Calculations on Pd2Si (P-62m) (0.2 at.% excess Si) with PBEsol + dilute-defect thermodynamics (remark: the same calculation in r2SCAN missed its lab check on diffusion in compounds; the crystal distorts easily, so it may depend on the cell) yield a c-axis effective activation energy for diffusion mediated by Pd vacancies at 300 °C, E_f + Em of 1.63 eV, a c-axis effective activation energy for diffusion mediated by Si vacancies at 300 °C, E_f + Em of 2.52 eV, a Q_eff (Pd interstitial, ∥ c, 300 °C), formation plus migration of 2.71 eV and a Q_eff (Si interstitial, ∥ c, 300 °C), formation plus migration of 0.00 eV.
Calculations on PdSi (Pnma) (0.2 at.% Si-rich) with RPBE + dilute-defect thermodynamics (remark: the same calculation in r2SCAN missed its lab check on diffusion in compounds; a lower path may exist) yield a Q_eff (E_f + Em) for diffusion via Pd vacancies, ∥ a, 300 °C of 2.15 eV, an Ea = E_f + Em for diffusion along [100] mediated by Pd antisite-vacancy pairs at 300 °C, effective value of 5.42 eV, an Ea = E_f + Em for diffusion along [100] mediated by Si antisite-vacancy pairs at 300 °C, effective value of 1.87 eV, an effective activation energy for divacancy-mediated diffusion along the a axis at 300 °C (formation + migration) of 2.20 eV and an effective activation energy for Si interstitial-mediated diffusion along the a axis at 300 °C (formation + migration) of 2.49 eV.